First-principles data

formula	space group	system	theory	remark	energy of formation [eV]
trigonal Al2GaSb3	P3m1, no. 156	neutral missing antimony atom (next to 3 Al and 1 Ga), vs. pure elements, 24 atoms/cell	LDA	doubtful: it includes the strain energy of another functional's geometry	3.55
Mg2CdZn3Te6	P3m1	neutral Zn vacancy (site 1 of 3), 36-atom cell, from the pure elements	revPBE	doubtful: it includes the strain energy of another functional's geometry	2.15